Within DFT-LDA, a titanium atom occupying a scandium lattice site (Ti_{Sc}) in LaScZn4 [F-43m, no. 216] (sublattice concentration 1/4) is found to have a density of states within about 0.4 eV of the Fermi energy of 0.756 states/eV per atom, a spin polarization ratio near the Fermi energy of 6.88 %, a cell spin magnetic moment of 1.571 μB and a maximum site-projected spin moment of 0.937 μB.